DFT results

HSE06-D3(BJ) on r2SCAN+rVV10 geometries gives the SnS2/SnS2 bilayer in AbC CbA registry with the top layer rotated in plane by 180° (stacking listed bottom to top, anions in uppercase) (remark: not checked against measurements; sensitive to the layer spacing, which this method didn't relax) a ΔE vs. AbC AcB stacking of 111.33 meV per unit cell.
HSE06-D3(BJ) on r2SCAN+rVV10 geometries predicts that an antiparallel bilayer of PtSe2 midway between AbC AcB and AbC BaC stacking (sites lettered from the bottom, anions in capitals) (remark: not checked against measurements; sensitive to the layer spacing, which this method didn't relax) has a ΔE vs. AbC AcB stacking of 45.44 meV per unit cell.
optB86b-vdW predicts that the intermediate structure of antiparallel bilayer HfS2 halfway between its AbC-AcB and AbC-BaC states (biaxial strain of +2%, stacking sequence read from the bottom up, capital letters denote anions) (remark: not checked against measurements; sensitive to the choice of valence shells) has a ΔE vs. AbC AcB stacking of 12.30 meV per unit cell and a vertical distance between the nearest atomic planes of adjacent layers of 3.117 angstrom.
rev-vdW-DF2 predicts that the intermediate structure of antiparallel bilayer HfSe2 halfway between its AbC-AcB and AbC-BaC states (biaxial strain of +2%, stacking sequence read from the bottom up, capital letters denote anions) (remark: not checked against measurements; sensitive to the choice of valence shells) has a ΔE vs. AbC AcB stacking of 13.64 meV per unit cell and a vertical distance between the nearest atomic planes of adjacent layers of 3.206 angstrom.
rev-vdW-DF2 gives the intermediate structure of antiparallel bilayer PtS2 halfway between its AbC-AcB and AbC-BaC states (biaxial strain of +2%, stacking sequence read from the bottom up, capital letters denote anions) (remark: not checked against measurements; sensitive to the choice of valence shells) a ΔE vs. AbC AcB stacking of 27.53 meV per unit cell and a vertical distance between the nearest atomic planes of adjacent layers of 2.881 angstrom.